DFT results

NbTa2Ge2Si4 (C222) by PBEsol+DMFT -> highest long-lived on-site d-electron moment in the paramagnetic (PM) phase 0.104 Bohr magnetons, largest instantaneous d-shell magnetic moment 1.714 Bohr magnetons, ratio of the quasiparticle effective mass to the band mass 1.024
Ti3Cu4 (I4/mmm) by PBEsol+DMFT -> highest long-lived on-site d-electron moment in the paramagnetic (PM) phase 0.380 Bohr magnetons, largest instantaneous d-shell magnetic moment 1.698 Bohr magnetons, ratio of the quasiparticle effective mass to the band mass 1.341